{"formula": "In-Ga-O in the amorphous phase (In:Ga at. ratio 1:2)", "case": "O atom (bonded to 1 In and 2 Ga; 2.43 Å from the defect) at an O vacancy holding two H (charge +2; as one H on metal and a hydroxyl; the missing O was bonded to 1 In and 2 Ga; nearest metals Ga at 1.9 Å, In at 2.2 Å, Ga at 2.5 Å, Ga at 2.8 Å and Ga at 3.6 Å)", "xc": "HSE06 on r2SCAN geometries", "remark": "such values missed their lab check; a learned potential made the glass", "C_Q (e²qQ/h) of ¹⁷O [MHz]": -3.34}